DFT results

compound	space group	functional	remark	result
ordered In0.5Ga0.5N	#156	DFT-PBE	-	elastic stiffness c33 284.8 GPa; elastic stiffness c44 59.13 GPa; isotropic Poisson ratio (VRH) 0.285; Vickers hardness HV from an empirical formula 10.48 GPa; isotropic aggregate VP 6.035 km/s; speed of sound (shear waves, polycrystal) 3.307 km/s
barium orthotitanate	#139	DFT-PBEsol	-	elastic stiffness c33 184.8 GPa; elastic stiffness c44 43.51 GPa
CdZnSSe	#156	DFT-r2SCAN	-	elastic stiffness c33 113.3 GPa; elastic stiffness c44 18.11 GPa; isotropic Poisson ratio (VRH) 0.343; isotropic aggregate VP 4.290 km/s; speed of sound (shear waves, polycrystal) 2.099 km/s; Debye characteristic temperature from elastic data 243.5 K
GaBP2	#115	DFT-r2SCAN	-	elastic stiffness c33 239.8 GPa; elastic stiffness c44 107.3 GPa; isotropic Poisson ratio (VRH) 0.196; Vickers hardness HV from an empirical formula 13.77 GPa; isotropic aggregate VP 7.986 km/s; speed of sound (shear waves, polycrystal) 4.912 km/s
Cu2AlGaO4	#164	DFT-PBE	-	elastic stiffness c33 482.6 GPa; elastic stiffness c44 34.38 GPa; isotropic Poisson ratio (VRH) 0.316; isotropic aggregate VP 6.771 km/s; speed of sound (shear waves, polycrystal) 3.512 km/s; Debye characteristic temperature from elastic data 529.5 K
wurtzite ZnTe	P63mc	DFT (LDA)	-	elastic stiffness c33 109.0 GPa; elastic stiffness c44 21.18 GPa
WZrSSe3	#156	GFN1-xTB (tight binding)	doubtful: it relaxed to a cell whose proportions differ from the given one's by over 8%	elastic stiffness c33 73.02 GPa; elastic stiffness c44 6.98 GPa
Zn3SeTe2	I-4m2	PBEsol+D3	-	elastic stiffness c33 77.67 GPa; elastic stiffness c44 34.38 GPa; isotropic Poisson ratio (VRH) 0.314; isotropic aggregate VP 3.997 km/s; speed of sound (shear waves, polycrystal) 2.083 km/s; Debye characteristic temperature from elastic data 236.6 K